DFT results

amorphous In-Zn oxide (In:Zn = 2:1), In atom (bonded to 5 O; to 6 O without the defect; 2.68 Å from the defect) at interstitial H (charge -1; as H on metal; nearest metals In at 1.8 Å, Zn at 2.2 Å, Zn at 2.5 Å, In at 2.7 Å and In at 3.0 Å) by r2SCAN (remark: such values missed their lab check, which had only other elements; a learned potential made the glass; usually not the lowest form at this charge; includes a lasting rearrangement of the glass) -> QCC C_Q for In-115 -166 MHz, η_Q 0.72
amorphous In-Ga-Zn-O (In:Ga:Zn = 1:4:1), In atom (bonded to 4 O; 3.16 Å from the defect) at interstitial H (charge +1; as a hydroxyl; nearest metals Ga at 2.4 Å, Ga at 2.4 Å, Ga at 2.8 Å, Zn at 3.0 Å and Ga at 3.1 Å) by HSE06 on r2SCAN geometries (remark: such values missed their lab check, which had only other elements; a learned potential made the glass) -> QCC C_Q for In-115 245 MHz
amorphous oxide of In and Ga in the atomic ratio 2:1, In atom (with a share of the trapped electrons; neighbours O at 2.07, 2.12 and 2.21 Å; nearest metal Ga at 2.58 Å; 1.93 Å from the defect) at an O vacancy holding one H (charge -1; as H on metal; the missing O was bonded to 2 In and 2 Ga; nearest metals In at 1.9 Å, Ga at 1.9 Å, Ga at 2.1 Å, In at 2.6 Å and Ga at 3.5 Å) by HSE06 on r2SCAN geometries (remark: such values missed their lab check, which had only other elements; a learned potential made the glass; metals trap two of the electrons, and in HSE06 such forms are almost never as stable as charge +1) -> QCC C_Q for In-115 -452 MHz, η_Q 0.31
amorphous InGaZnO4, In atom (bonded to 5 O; 3.91 Å from the defect) at an O vacancy holding one H (charge -1; as H on metal; the missing O was bonded to 3 In and 1 Zn; nearest metals In at 1.7 Å, Zn at 1.7 Å, In at 2.1 Å, In at 2.5 Å and Ga at 3.6 Å) by LAK on r2SCAN geometries (remark: such values missed their lab check, which had only other elements; a learned potential made the glass; it may ionize in a larger cell; metals trap two of the electrons, and in HSE06 such forms are almost never as stable as charge +1) -> QCC C_Q for In-115 274 MHz
amorphous In-Ga-Zn-O (In:Ga:Zn = 2:1:3), In atom (bonded to 5 O and 1 H; to 6 O without the defect; 2.31 Å from the defect) at an O vacancy holding one H (charge +1; as H on metal; the missing O was bonded to 3 In and 1 Zn; nearest metals In at 2.0 Å, Zn at 2.3 Å, In at 2.4 Å, In at 2.5 Å and Zn at 2.8 Å) by LAK on r2SCAN geometries (remark: such values missed their lab check, which had only other elements; a learned potential made the glass) -> QCC C_Q for In-115 175 MHz
amorphous In-Zn oxide (In:Zn = 1:2), In atom (with a share of the trapped electrons; neighbours O at 2.22, 2.23 and 2.26 Å; nearest metal Zn at 2.87 Å; 4.03 Å from the defect) at an O vacancy holding one H (charge -1; as H on metal; the missing O was bonded to 4 Zn; nearest metals Zn at 1.7 Å, Zn at 1.8 Å, Zn at 2.3 Å, Zn at 3.2 Å and Zn at 3.4 Å) by LAK on r2SCAN geometries (remark: such values missed their lab check, which had only other elements; a learned potential made the glass; it may ionize in a larger cell; metals trap two of the electrons, and in HSE06 such forms are almost never as stable as charge +1; includes a lasting rearrangement of the glass; the sign means little, as η is near 1) -> QCC C_Q for In-115 -247 MHz, η_Q 0.86
amorphous oxide of In and Ga in the atomic ratio 3:1, In atom (bonded to 6 O; 3.42 Å from the defect) at an O vacancy holding two H (charge 0; as two H on metals; the missing O was bonded to 3 In and 1 Ga; nearest metals Ga at 2.1 Å, In at 2.2 Å, In at 2.2 Å, In at 2.3 Å and In at 3.6 Å) by HSE06 on r2SCAN geometries (remark: such values missed their lab check, which had only other elements; a learned potential made the glass) -> QCC C_Q for In-115 270 MHz
amorphous In-Ga-Zn-O (In:Ga:Zn = 5:1:6), In atom (with a share of the trapped electrons; neighbours O at 2.08, 2.11 and 2.18 Å; nearest metal In at 2.96 Å; 1.5 Å from the defect) at an O vacancy (charge 0; the missing O was bonded to 3 In; nearest metals In at 1.5 Å, In at 2.2 Å, In at 2.6 Å, In at 3.5 Å and Zn at 3.5 Å) by HSE06 on r2SCAN geometries (remark: such values missed their lab check, which had only other elements; a learned potential made the glass; includes a lasting rearrangement of the glass; the sign means little, as η is near 1) -> QCC C_Q for In-115 -200 MHz, η_Q 0.85